formula  system  theory  remark  core-level C 1s binding energy (from the vacuum level of the adsorbate-free surface, calibrated to one measured line) [eV]
α-cristobalite SiO2(101) with 4.9 Q³ silanols/nm²  C atom (in C11H24N3Zr; bonded to 3 H and N; one of 6 alike) of reacted ZrCp(NMe2)3 (turned into C11H24N3Zr (with H from the slab, on O)), coverage = 0.61/nm2  PBEsol ΔSCF on r2SCAN+rVV10 geometries  its lab check passed, but had no case like this; other products may be lower  291.01